gas-phase ion-pair formation e⁻ + Ti(tBu)Cl3 → TiCl3⁻ + tBu⁺ + e⁻; PBE0-D3(BJ)//ωB97X-D3(BJ) (remark: not checked against measurements); thermodynamic threshold energy at 0 K: 6.57 eV
O⁻ formation from gaseous MoO2 by electron-induced ion-pair dissociation, leaving MoO⁺; PBE0-D3(BJ)//ωB97X-D3(BJ) (remark: not checked against measurements; a ground state's spin is unsure); thermodynamic threshold energy at 0 K: 12.42 eV
gas-phase dissociative ionization e⁻ + Mg(iPr-amd)2 → Mg(iPr-amd) + iPr-amd⁺ (rearranged) + 2 e⁻, iPr-amd: N,N'-diisopropylacetamidinato; PBE0-D3(BJ)//ωB97X-D3(BJ) (remark: not checked against measurements); thermodynamic threshold energy at 0 K: 10.00 eV
gas-phase DEA reaction CF3OCF=CF2 + e⁻ → CF3OCFCF + F⁻, parent molecule: perfluoro(methyl vinyl ether); ωB97M-V//ωB97X-D3(BJ) (remark: not checked against measurements); thermodynamic threshold energy at 0 K: 2.20 eV